Calculated properties

Within the Wannier-Mott model (on r2SCAN's masses and permittivity), 2H-MoSeS (P63mc) is found to have a radius of the exciton by the Wannier-Mott model of 11.1 Å and a binding energy of the exciton by the Wannier-Mott model of 0.062 eV.

Cd2IP (#112) was studied in the Wannier-Mott model (on r2SCAN's masses and permittivity), where its radius of the exciton by the Wannier-Mott model equals 35.0 Å and its binding energy of the exciton by the Wannier-Mott model equals 0.032 eV.

Cu2MgNa2Te3 (#186) was studied in the Wannier-Mott model (on r2SCAN's masses and permittivity), where its radius of the exciton by the Wannier-Mott model equals 35.1 Å and its binding energy of the exciton by the Wannier-Mott model equals 0.031 eV.

BaCd2Li3P3 (#160) was studied in the Wannier-Mott model (on r2SCAN's masses and permittivity), where its radius of the exciton by the Wannier-Mott model equals 51.9 Å and its binding energy of the exciton by the Wannier-Mott model equals 0.015 eV.

Within the Wannier-Mott model (on r2SCAN's masses and permittivity), As2HgNa4 (#166) is found to have a radius of the exciton by the Wannier-Mott model of 16.5 Å and a binding energy of the exciton by the Wannier-Mott model of 0.077 eV.

yellow mercuric iodide (#36) was studied in the Wannier-Mott model (on r2SCAN's masses and permittivity), where its radius of the exciton by the Wannier-Mott model equals 7.2 Å and its binding energy of the exciton by the Wannier-Mott model equals 0.186 eV.

Within the Wannier-Mott model (on r2SCAN's masses and permittivity), rubidium auride (RbAu) (#62) is found to have a radius of the exciton by the Wannier-Mott model of 15.7 Å and a binding energy of the exciton by the Wannier-Mott model of 0.064 eV.